1. CaPd<sub>5</sub>P<sub>2</sub> [Immm], (103)-oriented surface: DFT (r2SCAN) γ<sub>surf</sub> 1.06 J/m^2
2. Nb<sub>4</sub>AlC<sub>2</sub> [Cmcm], (131)-oriented surface: DFT (r2SCAN) γ<sub>surf</sub> 2.48 J/m^2
3. Ti<sub>2</sub>MnFe<sub>3</sub> [P6<sub>3</sub>/mmc], (20-21)-oriented surface: DFT (r2SCAN) γ<sub>surf</sub> 2.53 J/m^2
4. Ca<sub>2</sub>Ga<sub>3</sub> [Cmcm], (010)-oriented surface: DFT (r2SCAN) γ<sub>surf</sub> 0.53 J/m^2
5. spinel TiS<sub>2</sub>, (110)-oriented surface: DFT (r2SCAN) γ<sub>surf</sub> 0.58 J/m^2
6. MgAuIn [F-43m], (210)-oriented surface: DFT (r2SCAN) γ<sub>surf</sub> 0.91 J/m^2
7. Ba<sub>24</sub>FeZr<sub>5</sub>O<sub>36</sub> [P1], (011)-oriented surface: DFT (r2SCAN) γ<sub>surf</sub> 0.66 J/m^2
8. Zr<sub>3</sub>P [P4<sub>2</sub>/n], (411)-oriented surface: DFT (PBEsol) γ<sub>surf</sub> 1.96 J/m^2